DFT results

Q: What does r2SCAN+rVV10 give for Al2TeS4 [I4/m]?
A: The energy of formation is -0.87 eV/atom.